| Compound | Space group | System | Method | Remark | Result |
|---|---|---|---|---|---|
| BaO4Br2 | Ccce | - | BLYP+D3(BJ) | - | hole mass (harmonic mean over directions) 2.050 m_e; shear modulus (Hill average) 14.75 GPa; Young's modulus (Hill average) 37.72 GPa; Poisson's ratio (Hill average) 0.278; longitudinal speed of sound in a polycrystal 3.272 km/s |
| SrGaN | P4/nmm | -3% strain along [100], no Poisson relaxation | DFT-r2SCAN | without LO-TO splitting | highest zone-center phonon 701 cm⁻¹ |
| AlSc₂Zr | P4/mmm | in the unit cell of MgSc₂Zr | DFT (LDA) | - | density of states within about 0.2 eV of the Fermi level 1.103 states/eV per atom; mean Fermi velocity 2.270 10⁵ m/s |
| CaMg₂In₂N₄ | Cm | - | DFT-HSE06 | - | computed smallest direct gap 1.653 eV |
| HfSn₃S₃Se₅ | P3m1 | under uniaxial strain of +0.5% in the [11-20] direction | r2SCAN+D3(BJ) | - | volume 24.9 Å³ per atom |
| MgCdPbZnSe₄ | I-4 | under uniaxial strain of +2% in the [110] direction | DFT-r2SCAN | - | volume 28.7 Å³ per atom |
| SrBi₂O₄ | C2/m | under uniaxial strain of -1% in the [001] direction | PET-MAD-S 1.6+D3(BJ) (machine-learned potential) | - | lowest optical phonon at the zone centre (negative if imaginary) 36.06 cm⁻¹ |
| ordered Cd₀.₇₅Hg₀.₂₅Se₀.₂₅Te₀.₇₅ | Amm2 | in the unit cell of Pb₃HgSeTe₃ | DFT-HSE06 | - | computed band gap 0.38 eV |
| Zn2Mg2SeTe3 | R3m | +2% uniaxial strain along [11-20], other dimensions held | rSCAN | - | computed band gap 1.87 eV |
| InGaSe2Te | Cm | -2.25% biaxial strain in the (001) plane | rVV10 | - | energy relative to the unstrained cell 8.659 meV/atom; mean in-plane stress, positive in tension -2.131 GPa |
| HfNbSnC | P-3m1 | - | DFT-PBEsol | - | elastic constant C33 279.7 GPa; elastic constant C44 115.3 GPa; Poisson's ratio (Hill average) 0.250; longitudinal speed of sound in a polycrystal 5.337 km/s; transverse speed of sound in a polycrystal 3.082 km/s; elastic Debye temperature 402.3 K |
| Nb₃CoAl₃Ge₂ | P-62m | - | DFT-PBEsol | - | volume 14.9 Å³ per atom |